compound  system  method  energy of zero-point vibrations [eV]
gaseous IrCp(CO)2⁺  doublet, cation of: dicarbonyl(cyclopentadienyl)iridium  ωB97X-D3(BJ)  2.799